Simulation summary

HSE06 predicts that a (110) film of Ti4AgZn (about 8 Å thick, with Cu for the outermost Ag) has a DOS near E_F (about ±0.2 eV) of 0.411 states/eV per atom, a spin polarisation of the electronic states near the Fermi level of 16.45 % and a largest single-site spin moment (m_max) of 1.196 μ_B. MACE-MPA-0 (machine-learned potential) predicts that the point defect Va_Si× (site 3 of 3) in ordered Si0.5Sn0.5 in No. 10 (Sn-rich limit, 24-atom supercell) has an E_form of 0.36 eV. HSE06 gives the point defect Va_Sc× (5-fold site) in Sc2S in No. 129 (supercell of 24 atoms) a DOS near E_F (about ±0.4 eV) of 0.504 states/eV per atom. PET-MAD-S 1.6 (machine-learned potential) gives MgTiZn2(110) surface in No. 225 (film thickness 4.5 Å) a surface formation energy of 1.10 J m-2.